monoclinic gallium sesquioxide, magnesium atom occupying a gallium lattice site paired with a chlorine atom occupying an oxygen lattice site, charge +1, spin 1/2, on the O site with 3 Ga at a mean 1.91 Å and the Ga site with 6 O at a mean 2.00 Å, about C1 symmetry, nucleus: Cl with 2 Ga at 2.24 to 2.40 Å and 1 Mg at 2.40 Å, part of the defect, 3.14 Å from the atom with the most spin by HSE06 (remark: the isotropic part lacks core polarization; in a test radical the isotropic part was over 25% off the all-electron value) -> a_iso(³⁵Cl) -0.95 MHz, anisotropic ³⁵Cl hyperfine parameter b (A∥ = a + 2b) 0.17 MHz